[r2SCAN meta-GGA] tetragonal Al5SiTe4 [I4/m, tetragonal]: atomic volume = 23 Å³/atom